Simulation summary

## W(110) (bare) against a-Si3N4 terminated by NH2 at 4.3 per nm² and NH at 4.3 per nm², initial uptake of Mo(C6H6)2 after the inhibitor acetic acid (100 Pa; a full layer wherever it stays), precursor at 10 Pa
transition-state theory on optB88-vdW//r2SCAN+rVV10 (no better than guessing on published processes) results
remark: r2SCAN+rVV10 missed its lab check on sticking probabilities; first steps on ideal surfaces, not a film's selectivity; one patch of a glass that a learned potential made; the slab has a lower form; this approach missed its lab check on selectivity; uptake on Si3N4 is rough; uptake on W(110) is rough
orders of magnitude by which uptake on W(110) is faster than on Si3N4 at 250 °C: -9.8
orders of magnitude by which uptake on W(110) is faster than on Si3N4 at 350 °C: -8.8

## bare W(110) slab, reaction [CHO2]* + HfCl4 → Cl* + [CHO2]HfCl3* at a full inhibitor layer of HCOOH (bound by HCOOH → CHO2* + ½ H2; 7.4 per nm²), 1.48 nm² cell
rev-vdW-DF2//r2SCAN+rVV10 results
remark: not checked against measurements
ΔEr for forming the adsorbed products from the non-interacting reactants: 0.51 eV

## bare Ir(111) slab, reaction aniline → C6H6N* + H* (by C-H scission), 1.02 nm² cell
rev-vdW-DF2//r2SCAN+rVV10 results
remark: not checked against measurements
reaction energy from the separated reactants to the adsorbed products, with the surface annealed: -1.66 eV

## a-SiO2 with 4.1 surface OH sites per nm², etch step (*O)SiF3 + CF4(g) → *OCF3 + SiF4(g) (CF4 breaking the last Si-O back bond; once the site has reacted with 2 HF), at the Si that starts bonded to F at 1.56, F at 1.57, F at 1.57 and O at 1.60 Å, whose 1.60 Å bond breaks, 1.45 nm² cell
r2SCAN+rVV10 results
remark: not checked against measurements; one patch of a glass that a learned potential made; one site of one small amorphous model; the surface is metastable, as it has a lower form
E_ads of the reactant (negative if bound): -0.31 eV
energy of the separated products relative to the separated reactants: 0.13 eV
rxn energy (sep. reactants → sep. products, best site found): -0.04 eV
reaction energy before product desorption (relative to isolated reactants): -0.22 eV

## freestanding HfO2 membrane with (100) faces and 8 cation layers, derived from the polar oIII polymorph (Pca2_1), polar axis c, with 2 × (O replaced by 2 F) on each face per 25 Å² cell
one-shot HSE06 on r2SCAN+rVV10 orbitals and geometries results
remark: not checked against measurements
γ_surf (mean of both faces, relative to the crystal and free HF and H2O at 0 K): -1.08 J/m^2
ΔE vs. bulk m-phase (P21/c) and free HF and H2O at 0 K: -140.4 meV per cation
E_rel of the parent crystal (reference: bulk monoclinic P21/c): 71.9 meV per cation
E(products) − E(reactants) per O replaced by 2 F when the clean slab reacts with HF and liberates H2O: -2.063 eV
shift in bulk-based ionization potential from the bare-slab value (averaged over both surfaces): 1.43 eV

## second Si–N cleavage intermediate of Si(NH2)2F-NH2 (SiN_x cluster model) in water with OH⁻ as the attacking species, 3 further explicit waters, etchant at 1 mol/L, associative path; at this point: adduct
ωB97M-V/SMD//B3LYP-D4 results
Wiberg bond order between the central Si and the leaving N: 0.80
IAO-derived charge of the silicon center: 1.80 e
leaving N atom charge (IAO): -1.05 e
Wiberg bond order (WBO) of the new silicon–oxygen bond: 0.73

## monoclinic AlCu (C2/m, monoclinic), (001) facet, outer planes as cut: Al/Al/Al/Cu at depths of 0.0/0.2/0.4/1.7 Å, axes: 12.1 × 4.1 × 6.9 Å
RPBE//rev-vdW-DF2 results
remark: not checked against measurements
γ_surf (at mid-range chemical potentials): 1.27 J/m^2

## V-doped polar orthorhombic (Pca2_1) ZrO2 with V on 12.5% of the cation sites and compensating vacancies on 3.12% of the cation sites, stress-free, one quasi-random Zr27V4O64 cell, single domain, axis 1 the long one and 3 along the polarization as counted from fluorite
PBEsol results
remark: not checked against measurements
piezoelectric tensor component e33: -1.42 C/m²
piezoelectric tensor component e31: -1.51 C/m²
piezoelectric tensor component e32: -1.70 C/m²
piezoelectric tensor component e15: -0.23 C/m²
piezoelectric tensor component e24: 0.89 C/m²

## [Y(H2O)8]3+ cation in aqueous media, square antiprismatic, singlet
B3LYP-D4/C-PCM with no outer waters results
shortest Y–O(water) distance: 2.389 Å
longest Y–water bond distance: 2.406 Å

## TS of the protolysis Al(CH3)2Cl(g) + HCl(g) → Al(CH3)Cl2(g) + CH4(g), singlet path
ωB97X-D3(BJ) results
absolute frequency of the imaginary mode: 727 cm^-1
sum of Hirshfeld charges on the atoms of the first reactant: -0.07 e

## AlN(0001) with 0.75 F per top-layer Al atom, surface Al atom (bonded to 3 N, and to Cl of the adsorbate; 1.7 Å below the adsorbate-free surface's top heavy atom) beside reacted HCl (split into Cl (on Al) and H (on F)), coverage 1.00 per nm²
HSE06 ΔSCF on r2SCAN+rVV10 geometries results
remark: its lab check passed, but had no case like this; the slab has an unscreened polarization field; the slab's own field lowers the top's lines by roughly 0.55 eV against the substrate's; its calibration, in a metal, may not carry over; other products may be lower
aluminum 2p3/2 ionisation energy referred to the adsorbate-free surface's vacuum level after calibration against a single measured line: 80.24 eV

## [Zn(H2O)6]²⁺ + CH4N2S ⇌ [Zn(CH4N2S)(H2O)5]²⁺ + H2O in water, ligand, in any protonation state: thiourea
DLPNO-CCSD(T)/CBS//B3LYP-D4 plus ωB97M-V/SMD solvation with no outer waters results
remark: the same calculation in ωB97M-V/SMD missed its lab check; the method's mean absolute error on like measurements is 9.5 log units
log stability constant (log₁₀ K) at 25 °C: -1.1

## the reaction cyclo[CH2CHCHCHCHCH]* → C6H6* + H* on Al-terminated RuAl(100)
optB88-vdW//rev-vdW-DF2 results
remark: not checked against measurements
surface reaction energy ΔE, each adsorbate in its own cell: -0.11 eV

## gas-phase reaction SiH3(Me-amd) → SiH3 + Me-amd, Me-amd: N,N'-dimethylacetamidinato
a collision-limit estimate on PBE0-D3(BJ) results
remark: not checked against measurements
upper bound on log10(k∞/s⁻¹) at 200 °C: -21.5
upper bound on log10(k∞/s⁻¹) at 300 °C: -14.4
upper bound on log10(k∞/s⁻¹) at 400 °C: -9.5

## polar orthorhombic (Pca21) Hf0.5Zr0.5O2 with Si on 3.12% of the cation sites and uncompensated vacancies on 3.12% of the O sites, stress-free, one quasi-random Zr16Hf15SiO62 cell
r2SCAN+rVV10 results
density: 8.014 g cm⁻³
ω_eff of the polar phonons: 309 cm^-1

## Ta–Bi pair (neutral atoms, isolated), lowest electronic state found, relative to the separate atoms
scalar-relativistic PBE0 results
remark: not checked against measurements
energy relative to the separated atoms at R = 0.45 Å: 7964.6 eV
energy relative to the separated atoms at R = 0.5 Å: 5535.8 eV
energy relative to the separated atoms at R = 0.6 Å: 2856.2 eV
energy relative to the separated atoms at R = 0.7 Å: 1591.0 eV
energy relative to the separated atoms at R = 0.8 Å: 927.4 eV
energy relative to the separated atoms at R = 0.9 Å: 561.7 eV

## one Mo atom on free-standing monolayer h-BN with a four-atom hole (one N and its three neighbours) whose 6 rim atoms are replaced by O, at the transition state for passing through
r2SCAN+rVV10 results
remark: the top is a crossing of two electronic states
vertical distance from the sheet midplane: 0.33 Å
Bader effective charge of Mo, positive for electron loss: 0.45 e
Hirshfeld moment on Mo: 4.09 μ_B
net magnetic moment (spin): 4 μ_B
shortest Mo-O distance: 2.58 Å
shortest Mo-B distance: 2.98 Å

## alpha-Al2O3, interstitial Ir, net spin 0 μB at charge -1 and 1 μB at charge -2
DD-r2SCAN results
remark: the same atoms are lower as another defect; one vibration describes it poorly; from an extrapolated curve; such values missed their lab check
Huang–Rhys factor for lattice relaxation after the charge-state change -1 → -2, evaluated in charge state -2: 81

## hydroxylated (-111) surface of monoclinic ZrO2, with 4.5 bridging OH groups per nm², reaction O-H* + MoCl5 → O-MoCl4* + HCl at a full inhibitor layer of aniline (bound by aniline + OH* → C6H6N* + H2O; 2.3 per nm²), less one molecule per cell,, 1.33 nm² cell, gas at 10 Pa
transition-state theory on r2SCAN+rVV10 results
remark: not checked against measurements; its electronic state is in doubt; with estimated vibrations
log10 of the net rate per site in s⁻¹ at 250 °C, for this reaction in the absence of competing ones: 4.1
log10 of the net rate per site in s⁻¹ at 400 °C, for this reaction in the absence of competing ones: 4.1
log10 of the net rate per site in s⁻¹ at 550 °C, for this reaction in the absence of competing ones: 4.0

## InGaZnO4 in the amorphous state, O atom (bonded to 2 In and 1 Ga; 2.78 Å from the defect) at an O vacancy holding two H (charge 0; as two H on metals; the missing O was bonded to 3 In and 1 Zn; nearest metals In at 2.1 Å, In at 2.3 Å, Zn at 2.3 Å, In at 2.4 Å and Zn at 2.9 Å)
HSE06 on r2SCAN geometries results
remark: such values missed their lab check; a learned potential made the glass; includes a lasting rearrangement of the glass
C_Q (e²qQ/h) of ¹⁷O: 3.54 MHz

## cubic diamond (C), substitutional Cl atom, charge +2, 1 unpaired electron, no free-carrier scattering, 1e20 defects/cm³, 300 K, relaxation-time approximation
PBEsol (partly with r2SCAN force constants) + T-matrix and Boltzmann transport results
remark: the same calculation in r2SCAN missed its lab check on dopants that give free carriers; leaves out scattering by the defect's spin or reorientation; from a small supercell, whose images affect the defect strongly; the force constants are rough
phonon frequency at 50% cumulative lattice thermal conductivity: 7.2 THz
phonon mean-free-path threshold below which 50% of heat conduction occurs: 240 nm

## Σ17 (530)[001] symmetric tilt grain boundary in C11b WSi2
r2SCAN + Landauer transport results
remark: this method missed its lab check on pure metals' clean boundaries; sensitive to the cell, as the crystal has few channels; may not be converged
area-normalized resistance: 8.55 fΩ m²
average reflection probability R: 53.0 %
Landauer conductance per unit cross-sectional area: 0.06194 ×10¹⁵ S/m²

## the first transition state in the aqueous cleavage of the Si-Sn bond of SiF3-SnH3 (a cluster model of SiGeSn) by water, 3 further explicit waters, in pure water, associative path; at this point: Si-O forms
B3LYP-D4/C-PCM results
Si–Sn distance to the leaving group: 2.575 Å
imaginary-mode frequency νi (magnitude): 96 cm^-1
Si-O distance (forming bond): 2.220 Å
attack angle relative to the bond to the leaving group: 84 °

## IrTe2 (C2), r2SCAN structure, axes b < a < c
r2SCAN+SOC + Boltzmann transport with a constant relaxation time results
remark: the same calculation in r2SCAN missed its lab check on Hall coefficients for a constant mean free path; without dispersion, so weakly bound layers or chains may lie too far apart; the mean Hall coefficient's sign depends on the scattering that is assumed; so anisotropic that a polycrystal's value can lie far from the mean
ordinary Hall coefficient R0 in the weak-field limit at 295 K, averaged over directions (negative for electron-like carriers): -5.34 ×10⁻¹⁰ m³/C

## otherwise H-capped (000-1) surface of the 4H polytype of SiC, reaction H(g) + NH2* → NH* + H2(g) (abstraction by a radical) at a surface C atom, a neighbouring C bears H, 0.98 nm² cell
r2SCAN+rVV10 results
zero-point energy correction to the adsorption energy before reaction: 0.02 eV
vibrational zero-point energy of the separated products relative to the separated reactants: -0.11 eV

## amorphous In-Ga-Zn oxide (In:Ga:Zn = 2:1:2), In atom (bonded to 6 O; 3.63 Å from the defect) at interstitial H (charge -1; as H on metal; nearest metals Zn at 1.6 Å, Ga at 1.8 Å, In at 3.0 Å, Zn at 3.5 Å and In at 3.5 Å)
r2SCAN results
remark: not checked against measurements; a learned potential made the glass; usually not the lowest form at this charge; includes a lasting rearrangement of the glass; without the cell's charged background, about 0.2 eV higher per unit of positive charge; with the core hole its sign may differ
initial-state indium 1s core-electron binding energy minus its mean value in the film without defects: -0.06 eV
initial-state In 1s core-level binding energy shift relative to the same atom in the defect-free structure: 0.21 eV

## amorphous HfAl2O5, one He atom, at one cell's bottleneck, in a ring of 2 Al, 2 Hf and 4 O atoms, centred 1.59 Å from the nearest atom of the undisturbed glass, closest contact He to O 1.99 Å
rev-vdW-DF2 on r2SCAN+rVV10 geometries results
remark: not checked against measurements; a learned potential made the glass
permeation barrier (highest point on the lowest-barrier path through the glass, relative to the free gas): 1.69 eV
Ea for diffusion (highest transition state on the easiest route through the glass vs. the most stable site): 1.35 eV

## the gas-phase dissociative ionization e⁻ + AlHEt2 → AlEt2 + H⁺ + 2 e⁻
CCSD(T)//ωB97X-D3(BJ) results
remark: not checked against measurements
thermochemical threshold Eth(0 K): 17.21 eV

## gas-phase reaction Ir(MeCp)(chd) → Ir(cyclo[CH2CHCHCHCHCH])(MeCp) + H, chd: 1,3-cyclohexadiene
r2SCAN-D4//PBE0-D3(BJ) results
remark: not checked against measurements
reaction enthalpy ΔrH at T = 298 K: 351.8 kJ/mol

## CH3OH adsorbed on Mo(110) precovered with 10.7 F per nm², 1.12 nm² cell
rev-vdW-DF2 results
remark: the layer rearranges into a lower form than its reference
net Bader charge of the adsorbate: 0.11 e
Δφ on adsorption: -1.06 eV
maximum harmonic vibrational wavenumber of the adsorbate: 3194 cm^-1

## Si4O5N2-covered Si(001), O atom (bonded to 2 Si at 1.61 to 1.65 Å with an angle of 140°; 3.2 Å from the defect's centre; 0.5 Å into the amorphous Si4O5N2 from the interface) at interstitial H (charge -1; 0.7 Å into the Si from the interface) in a stack
HSE06 ΔSCF results
remark: atoms' shifts narrowly missed their lab check; one small model of the interface
EB(O 1s, with defect) − EB(O 1s, same atom without defect): -0.43 eV

## Cl-transfer step from adsorbed SiH3Cl to the Cu(111) surface, SiH3Cl* → SiH3* + Cl*
harmonic transition-state theory on optB88-vdW//rev-vdW-DF2 results
remark: the same calculation in rev-vdW-DF2 missed its lab check on barriers
base-10 logarithm of the forward reaction rate constant in s⁻¹ at 200 °C: 9.0
base-10 logarithm of the forward reaction rate constant in s⁻¹ at 300 °C: 9.6
base-10 logarithm of the forward reaction rate constant in s⁻¹ at 400 °C: 10.1
log10(k_rev/s⁻¹) at 300 °C, per site at unit coverages: 4.5
log10 of the reaction probability per incident gas molecule at 300 °C: -4.1